Simulation summary

- orthorhombic Ra2SrI6 (Immm): r²SCAN+rVV10 E_f -2.0 eV atom⁻¹
- SnO (Pmc21): optB86b-vdW E_f -1.3 eV atom⁻¹ [experimental value: SnO (tetragonal, P4/nmm): formation enthalpy = -286 kJ/mol, or -1.48 eV/atom]
- SmVO4 (I41/a): r2SCAN E_f -3.3 eV atom⁻¹
- trigonal CeCd2O2F4 (P-3m1): r²SCAN+rVV10 E_f -2.8 eV atom⁻¹
- tetragonal V2FeH2 (I4/mmm): r2SCAN E_f -0.2 eV atom⁻¹
- cubic CsSnI3 (Pm-3m): r²SCAN+rVV10 E_f -1.0 eV atom⁻¹
- TlSbS2 (P21): r2SCAN E_f -0.4 eV atom⁻¹
- LaRuCH2 (P4/mmm): r²SCAN+rVV10 E_f -0.4 eV atom⁻¹
- tetragonal TlPb2S2F (I4/mmm): rev-vdW-DF2 E_f -1.0 eV atom⁻¹
- orthorhombic K2Li3AlSe4 (C222): r2SCAN E_f -1.4 eV atom⁻¹
- monoclinic ZrSnS4 (P2/m): HSE06+D3 E_f -1.1 eV atom⁻¹
- hexagonal Rb3InGaP3 (P-6): r²SCAN+rVV10 E_f -0.5 eV atom⁻¹
- TiAl3-type TaGa3: r2SCAN E_f -0.2 eV atom⁻¹
- orthorhombic LiZn3AsSe2 (Imm2): HSE06 E_f -0.7 eV atom⁻¹
- tetragonal Nb9S (P4/mmm), spin polarisation off: r2SCAN E_f -0.1 eV atom⁻¹
- trigonal Y2H2Se (P-3m1): r2SCAN E_f -1.3 eV atom⁻¹
- orthorhombic ordered K0.5Li0.5AuI2 (I222): r²SCAN+rVV10 E_f -0.8 eV atom⁻¹
- orthorhombic CaNb2S4 (Pbcm): r2SCAN E_f -1.7 eV atom⁻¹
- trigonal Ti3O (P-31m): r2SCAN E_f -1.5 eV atom⁻¹
- monoclinic TlCrSn2Se6 (C2/m): r²SCAN+rVV10 E_f -0.5 eV atom⁻¹
- GeH (P-3m1): r²SCAN+rVV10 E_f 0.1 eV atom⁻¹
- monoclinic YTiNbO6 (P21/c): LDA E_f -3.5 eV atom⁻¹
- cubic InBr (Fm-3m): optB86b-vdW E_f -0.7 eV atom⁻¹ [experimental value: InBr (Cmcm): formation enthalpy = -175.3 kJ/mol (298 K)]
- rhombohedral SnSb2Te (R-3m): r2SCAN E_f 0.0 eV atom⁻¹